When the decomposition of surface-bound CH3 to surface-bound CH2 and hydrogen adatom on Ir(111) is calculated with harmonic transition-state theory on optB88-vdW//rev-vdW-DF2 (remark: the same calculation in rev-vdW-DF2 missed its lab check on barriers), the log10 of the forward rate coefficient in s⁻¹ at 200 °C is 8.5, the log10 of the forward rate coefficient in s⁻¹ at 300 °C is 9.1, the log10 of the forward rate coefficient in s⁻¹ at 400 °C is 9.5 and the log10 kb (s⁻¹ per site, unit coverages) at 300 °C is 8.9.